Calculated properties

Crystal & System & Theory & Remark & Result \\
\hline
NiF2(110) & reaction Ni* + 2 F* + SiI4(g) → Ni vacancy + NiFI(g) + SiFI3(g) at a top Ni atom (originally bonded to 5 F), 1.20 nm² cell & HSE06-D3(BJ)//r2SCAN+rVV10 & r2SCAN+rVV10 missed its lab check on which materials etch & overall reaction energy per atom removed 3.99 eV \\
the gas-phase abstraction SiH2Cl2 + Br → SiHCl2 + HBr & - & transition-state theory with Eckart tunneling on ωB97M-V//ωB97X-D3(BJ) & - & log10(k$_{∞}$/k$_{coll}$) at 100 °C -4.8; log10(k$_{∞}$/k$_{coll}$) at 200 °C -4.0; log10(k$_{∞}$/k$_{coll}$) at 300 °C -3.4; log10(k$_{∞}$/k$_{coll}$) at 400 °C -3.0 \\
amorphous In-Ga-Zn oxide (In:Ga:Zn = 2:1:2) & O atom (bonded to 2 In and 2 Ga; 3.70 Å from the defect) at an O vacancy holding one H (charge +1; as H on metal; the missing O was bonded to 2 In and 1 Ga; nearest metals In at 2.0 Å, Ga at 2.0 Å, In at 2.1 Å, Ga at 3.2 Å and Zn at 3.6 Å) & r²SCAN & such values missed their lab check; a learned potential made the glass; includes a lasting rearrangement of the glass & C_Q(¹⁷O) 3.79 MHz; asymmetry parameter of the nuclear quadrupole interaction 0.27 \\
anatase TiO$_{2}$ & substitutional Zn impurity at the Ti site (Zn$_\text{Ti}$), spin state with total moment 2 μB for defect charge +2 and 1 μB for defect charge +1 & DD-r2SCAN & the same atoms are lower as another defect; the host also self-traps holes; from an extrapolated curve; such barriers missed their lab check, and real ones can be far lower & classical hole capture barrier at charge +1 from the configuration coordinate diagram 0.05 eV; Marcus activation energy for hole capture by the defect in charge state +1 0.06 eV \\
pristine InP (110) facet & surface P atom (bonded to 3 In, and to O of the adsorbate; 0.1 Å below the adsorbate-free surface's top heavy atom) beside adsorbed atomic O, at a coverage of 0.68/nm² & r2SCAN+rVV10 & - & d$_{min}$(P–In) 2.56 angstrom; longest P-In bond distance 2.61 angstrom; bond length between surface P and adsorbate O 1.51 angstrom \\
amorphous Ga-Zn oxide (Ga:Zn = 1:2) & Zn atom (bonded to 4 O; 3.88 Å from the defect) at an O vacancy holding two H (charge 0; as two H on metals; the missing O was bonded to 1 Ga and 3 Zn; nearest metals Ga at 1.7 Å, Zn at 2.2 Å, Zn at 2.4 Å, Zn at 2.5 Å and Zn at 3.3 Å) & HSE06 on r2SCAN geometries & such values missed their lab check; a learned potential made the glass; includes a lasting rearrangement of the glass; the sign means little, as η is near 1 & ⁶⁷Zn quadrupole coupling constant (C_Q) -17.8 MHz \\
reduced-density amorphous InGaZnO$_{4}$ (ρ = 5.24 g cm⁻³) & O atom (neighbours Zn at 1.92 Å (which has 4 O), Zn at 1.97 Å (4 O), Zn at 2.13 Å (4 O), In at 2.17 Å (6 O)), melt-quench model no. 5, without defects, 1 eV smearing, energy calibration from the experimental ZnO peak position & r2SCAN with half a core hole & such values missed their lab check; a learned potential made the glass & O K-edge absorption onset at a cross section of 0.25 Mb 531.97 eV; centroid energy of the O K-edge absorption spectrum between 528 and 548 eV 538.67 eV; O K-edge XAS peak position (1st of 3 peaks) 534.9 eV; E$_{peak}$ (O K-edge XAS, 2nd of 3 peaks) 536.5 eV; energy of the 3rd of 3 peaks in the O K-edge XAS spectrum 540.4 eV \\
diffusion of the interstitial O along the coincidence interface of tetragonal MoSi2(110) with Ti(0001) & matched at 4:9 surface cells, rotated by 0.1°, Ti strained by 2.8% and 2.5% & r²SCAN & this method missed its lab check; an idealized interface; the defect probably lies lower away from the interface & activation energy for migration along [-111] 1.79 eV; migration energy barrier for the in-plane direction perpendicular to [-111] 1.79 eV; minimum migration barrier over directions, relative to the bulk value 0.94 eV; migration barrier in the easiest direction minus the bulk's, plus the segregation energy -4.93 eV \\
a-Ga$_{2}$O$_{3}$ & Ga atom (bonded to 5 O; 3.26 Å from the defect) at interstitial H (charge +1; as a hydroxyl; nearest metals Ga at 2.5 Å, Ga at 2.5 Å, Ga at 2.6 Å, Ga at 2.8 Å and Ga at 2.8 Å) & r²SCAN & not checked against measurements; a learned potential made the glass; without the cell's charged background, about 0.2 eV higher per unit of positive charge; with the core hole its sign may differ & initial-state contribution to the Ga 1s binding energy shift from the average over Ga atoms in the defect-free film -0.03 eV; initial-state Ga 1s core-level binding energy shift relative to the same atom in the defect-free structure 0.01 eV \\
GeO$_{2}$-covered Ge(001) & O atom (bonded to 2 Ge at 1.69 to 1.88 Å with an angle of 122°; 1.9 Å from the defect's centre; 5.3 Å into the amorphous GeO2 from the interface) at a Ge dangling bond (backed by three O) (charge -1; 3.4 Å into the amorphous GeO2 from the interface) in a stack & HSE06 ΔSCF & atoms' shifts narrowly missed their lab check; one small model of the interface & O 1s chemical shift relative to the same atom in the absence of the defect -2.00 eV \\
one H2 molecule on free-standing graphene with a trivacancy & - & HSE06-D3(BJ) on r2SCAN+rVV10 geometries & r2SCAN+rVV10 missed its lab check on the few such cases measured; the molecule can also react with the sheet & adsorption energy E$_{ads}$ in the physisorbed state (negative when bound) -0.062 eV \\
interstitial H atom near the interface of In$_{0.5}$Ga$_{0.5}$P strained in-plane to GaAs(001) & 4.2 Å into the GaAs from interface 1, bonded to 1 As + 1 Ga at charge +1, bonded to 1 Ga at charge -1, Fermi level at the VBM of GaAs, against H2 molecules & HISS & one site in one model; not checked against measurements & formation energy, charge state +1 0.64 eV; formation energy, charge state 0 2.05 eV; formation energy, charge state -1 2.71 eV \\